rhombohedral PbLaTi2O6 in R32, rhombohedral, on the lattice of PbLaFe2O6; SCAN; electronic DOS in a window of about ±0.2 eV centered on the Fermi energy: 0.257 states/eV per atom
hcp copper; PBE; electronic DOS in a window of about ±0.2 eV centered on the Fermi energy: 0.325 states/eV per atom
monoclinic tungsten diphosphide, -1.5% biaxial strain in the (001) plane; WC; electronic DOS in a window of about ±0.2 eV centered on the Fermi energy: 0.259 states/eV per atom
hexagonal Ir2Si in P6_3/mmc, hexagonal, at 5 GPa; r2SCAN; electronic DOS in a window of about ±0.2 eV centered on the Fermi energy: 0.447 states/eV per atom
hexagonal WHfSi2 in P-6m2, hexagonal; PW91; electronic DOS in a window of about ±0.2 eV centered on the Fermi energy: 0.463 states/eV per atom; avg. Fermi velocity v_F: 4.259 10⁵ m/s
Ba2NiMoSe6 in Fm-3m, at 6 GPa; WC; electronic DOS in a window of about ±0.2 eV centered on the Fermi energy: 0.796 states/eV per atom
tetragonal Ba2NbTiO6 in P4/mmm, tetragonal; PBE; electronic DOS in a window of about ±0.2 eV centered on the Fermi energy: 0.201 states/eV per atom
hexagonal LiMgPt4 in P-6, hexagonal, +2.4% biaxial strain in the (0001) plane; PW91; electronic DOS in a window of about ±0.2 eV centered on the Fermi energy: 0.536 states/eV per atom; strain energy: 15.96 meV/atom; average in-plane normal stress (+ tensile, − compressive): 6.546 GPa
hexagonal AgCuSn2 in P-6m2, hexagonal; PBE; electronic DOS in a window of about ±0.2 eV centered on the Fermi energy: 0.381 states/eV per atom
tetragonal Ni6InAs in P4/mmm, tetragonal, +1.2% biaxial strain in the (100) plane; PBE (remark: doubtful); electronic DOS in a window of about ±0.2 eV centered on the Fermi energy: 0.634 states/eV per atom
hexagonal iron monosilicide (FeSi) in P6/mmm, hexagonal; PBEsol; electronic DOS in a window of about ±0.2 eV centered on the Fermi energy: 0.719 states/eV per atom; spin polarization near the Fermi level: -61.42 %; largest on-site spin moment: 1.160 μB
trigonal Ga2AlPSb2 in P3m1, trigonal; PBE; electronic DOS in a window of about ±0.2 eV centered on the Fermi energy: 0.051 states/eV per atom
rock-salt lanthanum monoantimonide in Fm-3m, cubic, at 1 GPa; PBE (remark: doubtful); electronic DOS in a window of about ±0.2 eV centered on the Fermi energy: 0.141 states/eV per atom
NiPd in R-3m; PBEsol; electronic DOS in a window of about ±0.2 eV centered on the Fermi energy: 1.580 states/eV per atom; avg. Fermi velocity v_F: 2.965 10⁵ m/s; spin polarization near the Fermi level: -76.16 %; largest on-site spin moment: 0.841 μB
LaRu2BiO6 in R32; r2SCAN; electronic DOS in a window of about ±0.2 eV centered on the Fermi energy: 0.444 states/eV per atom; spin polarization near the Fermi level: -99.52 %; largest on-site spin moment: 0.772 μB
orthorhombic TaWNb in Amm2, orthorhombic, on the lattice of TaWMo; PBEsol; electronic DOS in a window of about ±0.2 eV centered on the Fermi energy: 0.886 states/eV per atom